| Formula | Case | Theory | Remark | Result |
|---|---|---|---|---|
| amorphous Si3N4 surface with 4.3 NH2 nm⁻² and 4.3 NH nm⁻² | reaction [C8H17O3P]H* + Hf(NMe2)4 → [C8H17O3P]Hf(NMe2)3* + HNMe2 (Hf(NMe2)4 = tetrakis(dimethylamido)hafnium) at a full inhibitor layer of octylphosphonic acid (bound by OctPO3H2 + NH2* → PC8H18O3* + NH3; 4.3 per nm²), less one molecule per cell,, 1.16 nm² surface unit cell | r2SCAN+rVV10 | not checked against measurements; its edge-sharing tetrahedra may be unusually reactive; one patch of a glass that a learned potential made; the reference layer relaxed to a lower form; the slab has a lower form | final-state energy with products adsorbed, relative to reactants at infinite separation -0.53 eV; reaction energy from the separated reactants to the separated products 0.18 eV |
| amorphous SiO2 with 4.1×10¹⁴ OH/cm² | reaction C5H10F3OSi* + H* → C5H11F3OSi at a full inhibitor layer of (dimethylamino)dimethyl(3,3,3-trifluoropropyl)silane (bound by SiMe2(C2H4CF3)(NMe2) + H* → SiC5H10F3* + C2H7N; 2.1 per nm²), 1.45 nm² surface unit cell | transition-state theory on r2SCAN+rVV10 | this method missed its lab check on layers' densities and losses; no saddle was found; one patch of a glass that a learned potential made; the reference surface relaxed to a lower form; the slab has a lower form | log10 of the net rate per site in s⁻¹ at 150 °C, for this reaction in the absence of competing ones -14.8; log10 of the net rate per site in s⁻¹ at 250 °C, for this reaction in the absence of competing ones -8.3; log10 of the net rate per site in s⁻¹ at 350 °C, for this reaction in the absence of competing ones -3.9; log10 of the net rate per site in s⁻¹ at 450 °C, for this reaction in the absence of competing ones -0.7 |